Calculated properties

Calculations on the etch step (*Ge)(*Si)GeF2 + HF(g) → (*Ge)GeF3 + *SiH (HF breaking the Ge-Si back bond; once the site has reacted with 1 HF) on H-terminated Si0.5Ge0.5(100)-(2×1) with one H per dimer atom (the Ge whose 2.39 Å bond is severed, initially bonded to F (1.75, 1.77 Å), Si (2.39 Å) and Ge (2.43 Å), simulation cell of 1.22 nm²) with r2SCAN+rVV10 (remark: one random arrangement of the alloy) yield a Ge-F distance at the transition state (a bond that the reaction forms) of 1.96 Å, a Si-H distance at the transition state (a bond that the reaction forms) of 1.78 Å, a scissile F–H bond length in the transition structure of 1.19 angstrom, a scissile Ge–Si bond length in the transition structure of 2.92 angstrom and a lower bound on the wavenumber of the unstable (imaginary) mode at the TS of 899 cm^-1.